Computed values

## Ag2Ru2O7 (No. 12)
HSE06 hybrid DFT results
optical dielectric constant: 8.02
refr. index: 2.83
optical anisotropy Δn: 0.762
sub-bandgap reflectance: 0.229
α_el: 28.3 Å³ per formula unit

## Ga3VO7 (R3m)
HSE06 hybrid DFT results
optical dielectric constant: 3.64
refr. index: 1.91
optical anisotropy Δn: 0.008
sub-bandgap reflectance: 0.098
α_el: 14.6 Å³ per formula unit

## CsHgBr3 (No. 152)
r2SCAN and r2SCAN+rVV10 results
optical dielectric constant: 3.99
ε_0 − ε_∞: 9.03
refr. index: 2.00
optical anisotropy Δn: 0.046
sub-bandgap reflectance: 0.111
α_el: 21.4 Å³ per formula unit

## La2HfO5 (No. 62)
HSE06 hybrid DFT results
optical dielectric constant: 3.67
refr. index: 1.92
optical anisotropy Δn: 0.025
sub-bandgap reflectance: 0.099
α_el: 14.8 Å³ per formula unit